When Ti2ZrC2 in R-3m is calculated with DFT-r2SCAN, the heat of formation is -0.80 eV per atom.

We ran r²SCAN shifted to the HSE06 gap on CuLiF2 in R-3m and found that its energy at which direct absorption first reaches 1 per micrometre is 4.82 eV, its calculated excess of the optical onset over the energy gap is 1.21 eV, its energy at which direct absorption first reaches 10 per micrometre is 4.86 eV, its direct absorption coefficient at 589 nm is 0.00 per μm and its ideal solar cell efficiency η (thickness L = 0.5 μm, direct absorption) is 0.0 %.

When Tl2RuCl2F4 in P-1 is calculated with DFT-r2SCAN, the distance between the nearest ruthenium and fluorine atoms is 1.89 angstrom, the distance between the nearest ruthenium and chlorine atoms is 2.34 angstrom and the distance between the nearest thallium and fluorine atoms is 2.74 angstrom.

We ran DFT-r2SCAN on ScCr2C2 in Fddd and found that its imaginary part of the interband dielectric function at 3 eV is 11 and its imaginary part of the interband dielectric function at 5 eV is 12.

When GaZn3Ag4Ba2 in P-4m2 is calculated with DFT-r2SCAN, the modulus of elasticity in shear is 9.5 GPa, the Young's modulus of elasticity is 27.0 GPa, the Poisson's ratio σ is 0.41, the mass density is 6.93 g/cc, the bulk modulus (K) is 51.9 GPa and the universal anisotropy index (5G_V/G_R + K_V/K_R − 6) is 11.

When NbTiO4 in Cm is calculated with r²SCAN+U, the Ti 3d electron count per atom (filled states) is 1.9, the centre of gravity of the occupied Ti 3d states with respect to the top of the valence band is -5.23 eV, the Nb 4d electron count per atom (filled states) is 2.7, the centre of gravity of the occupied Nb 4d states with respect to the top of the valence band is -5.70 eV, the O 2p electron count per atom (filled states) is 4.9 and the centre of gravity of the occupied O 2p states with respect to the top of the valence band is -5.35 eV.

We ran DFT-HSE06 on TiPbF6 in R-3m and found that its calculated VBM–CBM gap is 6.01 eV.

We ran DFT-HSE06 on AgAsS2O8 in R-3 and found that its calculated min. direct gap is 5.12 eV and its calculated energy gap including spin-orbit interaction is 4.88 eV.

We ran DFT-r2SCAN on Nb14RhZn in Cmmm and found that its N(E_F) is 0.85 per eV per atom.

When YCsP4O12 in P21/c is calculated with DFT-r2SCAN, the Cs 5p electron count per atom (filled states) is 6.0, the centre of gravity of the occupied Cs 5p states with respect to the top of the valence band is -5.38 eV, the Y 4d electron count per atom (filled states) is 1.1, the centre of gravity of the occupied Y 4d states with respect to the top of the valence band is -3.45 eV, the P 3p electron count per atom (filled states) is 1.1 and the centre of gravity of the occupied P 3p states with respect to the top of the valence band is -5.43 eV.

We ran DFT-r2SCAN on Al4SiO8 in C2/m and found that its b-axis hole mass m_h,b is 3.8 m_e, its valence-band hole effective mass at an angle of 3° to the reciprocal axis c* is 5.0 m_e and its effective mass of holes at 3° to the a-axis is 15 m_e.

We ran r²SCAN+U+rVV10 on MnBrCl2 in C2/m and found that its site-averaged Mn spin moment (incl. induced contributions) is 4 μB.

When CuNiSeS in R3m is calculated with DFT-r2SCAN, the modulus of elasticity in shear is 17.5 GPa, the Young's modulus of elasticity is 48.7 GPa, the Poisson's ratio σ is 0.39, the mass density is 5.33 g/cc, the bulk modulus (K) is 76.5 GPa and the universal anisotropy index (5G_V/G_R + K_V/K_R − 6) is 0.66.

When La2Pd4InSn3 in P-4m2 is calculated with DFT-r2SCAN, the average La Bader charge is 1.61 e, the average Pd Bader charge is -0.94 e, the average In Bader charge is 0.25 e and the average Sn Bader charge is 0.09 e.

We ran DFT-r2SCAN on Ni3Y in R-3m and found that its bulk elastic modulus is 144 GPa.

When AlPd7P2Te2 in I4/mmm is calculated with DFT-r2SCAN, the imaginary part of the interband dielectric function at 3 eV is 8.7 and the imaginary part of the interband dielectric function at 5 eV is 4.7.

When Fe3Ge4 in C2/m is calculated with DFT-r2SCAN, the largest sphere-integrated spin magnetic moment is 2.45 μB.

When Ca2Bi2O5 in P21/c is calculated with r²SCAN shifted to the HSE06 gap, the index of refraction at 589 nm approximately perpendicular to the bc-plane is 2.23, the refractive index along the b axis at 589 nm is 2.30 and the RI at 589 nm (4° from the c axis) is 2.45.

We ran DFT-r2SCAN on In2Sc6B in Fm-3m and found that its Sc 3d electron count per atom (filled states) is 1.8, its occupied Sc 3d band center relative to the Fermi level is -1.56 eV, its In 5s electron count per atom (filled states) is 1.3, its occupied In 5s band center relative to the Fermi level is -5.83 eV, its In 5p electron count per atom (filled states) is 2.9 and its occupied In 5p band center relative to the Fermi level is -1.85 eV.

We ran DFT-r2SCAN on AgNb3 in Cmmm and found that its modulus of elasticity in shear is 50.9 GPa, its Young's modulus of elasticity is 138 GPa, its Poisson's ratio σ is 0.35, its mass density is 9.04 g/cc, its bulk modulus (K) is 156 GPa and its universal anisotropy index (5G_V/G_R + K_V/K_R − 6) is 0.51.

When HfFeSr2O6 in Fm-3m is calculated with r²SCAN+U, the Fe 3d electron count per atom (filled states) is 5.6, the occupied Fe 3d band center relative to the Fermi level is -6.07 eV, the Hf 5d electron count per atom (filled states) is 1.9, the occupied Hf 5d band center relative to the Fermi level is -3.70 eV, the O 2p electron count per atom (filled states) is 5.1 and the occupied O 2p band center relative to the Fermi level is -2.68 eV.

We ran DFT-r2SCAN on Al2ScY in Fm-3m and found that its average Bader volume of Y is 17.0 Å³, its average Bader volume of Sc is 13.2 Å³ and its average Bader volume of Al is 27.4 Å³.

When Al2SbO6 in P42/mnm is calculated with DFT-r2SCAN, the V_zz(Al) is -0.58 ×10²¹ V/m², the η_Q(Al) is 0.28, the absolute value of eQV_zz/h at the aluminum nucleus is 2.04 MHz, the highest Al NQR frequency is 0.604 MHz, the V_zz(Sb) is 4.25 ×10²¹ V/m² and the η_Q(Sb) is 0.45.

We ran DFT-r2SCAN on Ga8Ag3Ca3 in Immm and found that its mean atomic volume is 19.4 Å³/atom.

We ran r²SCAN+U shifted to the HSE06 gap on VTi2O6 in P42/mnm and found that its n_⊥c (λ = 589 nm) is 2.55 and its n (E ∥ c, λ = 589 nm) is 2.64.

When BeCuScP2 in P3m1 is calculated with DFT-r2SCAN, the abs. cross section per particle volume (small sphere in water, 400–700 nm) is 11 μm²/μm³ and the abs. cross section per particle volume (small sphere in water, 700–1350 nm) is 2.6 μm²/μm³.

When Ti4Ge3Si in P21/m is calculated with DFT-r2SCAN, the ω_p is 2.04 eV, the rms Fermi velocity ⟨v_F²⟩^(1/2) is 3.40 ×10⁵ m/s, the product of resistivity and mean free path is 42.3 ×10⁻¹⁶ Ω m², the ħω_p,min is 2.00 eV, the maximum plasma energy ħω_p is 2.07 eV and the product of resistivity and electron mean free path along the most favourable axis is 40.9 ×10⁻¹⁶ Ω m².

We ran DFT-r2SCAN on Ba3MgSn2 in Ibam and found that its distance between the nearest magnesium and tin atoms is 3.08 angstrom and its distance between the nearest barium and tin atoms is 3.47 angstrom.

When NdB6 (neodymium hexaboride) in Pm-3m is calculated with DFT-r2SCAN, the real permittivity ε′ at 633 nm is -0.10 and the optical dielectric constant (imaginary part, 633 nm) is 1.0.

We ran r²SCAN+U+rVV10 on CaCo2Cl6 in C2/m and found that its conduction-band effective mass is 16.00 m_e.

We ran DFT-r2SCAN on V4AgGaC2 in P-6m2 and found that its mean atomic volume is 12.1 Å³/atom.

We ran DFT-r2SCAN on Tb2Ru3Si5 in Ibam and found that its average Tb Bader charge is 1.61 e, its average Ru Bader charge is -1.14 e and its average Si Bader charge is 0.04 e.